DFT results

- rhombohedral Al7NAs6 (#146): PET-OMat-S (machine-learned potential) volume 21.0 A^3/atom
- MoCl6 (P-31m), at 1 GPa: DFT-LDA volume 21.0 A^3/atom
- tetragonal Ba2SrLa3Ca6 (#107): HSE06 hybrid DFT volume 47.0 A^3/atom
- tetragonal MgAg2SiTe4 (#82): HSE06 hybrid DFT volume 31.4 A^3/atom
- AgHg2InSe4 (I-42m), -3% biaxial strain in the (001) plane: HISS volume 27.7 A^3/atom
- orthorhombic Ta2NbSi (#40): PET-OMat-S (machine-learned potential) volume 16.9 A^3/atom
- tetragonal Zr6Ti4ZnAg (#139): r²SCAN+rVV10 volume 19.8 A^3/atom
- orthorhombic Ti3Co2IrAl6 (#65): GGA-PBEsol (remark: doubtful: it relaxed to a cell whose proportions differ from the given one's by over 8%) volume 13.9 A^3/atom
- rhombohedral InAl4Sb4As (#160): PET-OMat-S (machine-learned potential) volume 30.0 A^3/atom
- tetragonal La3Ga (#139): AM05 volume 28.1 A^3/atom
- TeSe2 (R-3m): rev-vdW-DF2 volume 28.1 A^3/atom
- CoSi (P21/c): GGA-PBEsol volume 10.6 A^3/atom
- half-Heusler NbIrSn: DFT-LDA volume 19.3 A^3/atom
- BaCuSi (P-6m2): optB88-vdW volume 25.2 A^3/atom
- tetragonal LiY2AuO2Te2 (#115), uniaxially strained by +2.4% along [100]: GGA-PBEsol volume 19.3 A^3/atom
- rhombohedral Ta3WO6 (#146): r2SCAN meta-GGA volume 11.3 A^3/atom
- hexagonal YNi2Ge (#194): SevenNet-0 (machine-learned potential) volume 16.2 A^3/atom
- cubic SnSi7 (#215): LAK volume 22.2 A^3/atom
- tetragonal BeTlAlSe4 (#82): DFT-LDA volume 23.5 A^3/atom
- tetragonal ScBi5Ga2O2 (#139): GGA-PBEsol volume 23.4 A^3/atom
- tetragonal Ag2HgSnTe4 (#121): GGA-PBEsol volume 32.9 A^3/atom
- Sr2IrRhN2 (Pmmm): rMS-RPBEl volume 19.0 A^3/atom
- tetragonal Hf4IrAu (#123), uniaxially strained by +1% along [001]: r²SCAN-L volume 19.7 A^3/atom
- tetragonal LuScIn2N4 (#139), under 8 GPa pressure: HSE06 hybrid DFT volume 12.0 A^3/atom